Calculated properties

- Mn3Co4Si [I4/mmm, #139], point defect As(Si), sublattice concentration 1/4: DFT (r2SCAN) energy of substitution 0.8 eV
- ZrTa3V8 [P3m1, #156], point defect Va(V)^0 (site 1 of 4), relative to the pure elements, supercell of 36 atoms: r2SCAN+SOC (remark: doubtful: it includes the strain energy of another functional's geometry) formation energy 2.6 eV
- ScCrS3 [R-3, #148]: r2SCAN+rVV10 largest on-site spin moment 2.853 μB
- YMnSiN [P4/nmm], (100) surface, 3.6 Å film: hybrid DFT (HSE06) (remark: doubtful) work function Φ 3.4 eV
- RuSn8 [P-62m, #189]: MACE-MPA-0 (machine-learned potential) elastic constant C44 17.12 GPa, polycrystalline Poisson's ratio ν (Hill average) 0.424, longitudinal acoustic velocity (polycrystalline average) 3.019 km s⁻¹, aggregate shear-wave velocity V_S 1.095 km s⁻¹, θ_D from the mean sound velocity 125.6 K
- vysotskite (PdS) [P42/m], Na substituting for Pd (site 1 of 3), 6.25% Na: DFT (r2SCAN) computed energy gap between occupied and unoccupied states 0.000 eV
- Hg6TeSSe4 [Cm]: Stillinger-Weber (force field) bulk modulus B_0 52 GPa
- Mg5Zn4 [I4/mmm, #139], (1 0 0) facet, 8.7 Å slab: hybrid DFT (HSE06) (remark: doubtful) DOS within ~0.2 eV of E_F 0.406 states/eV per atom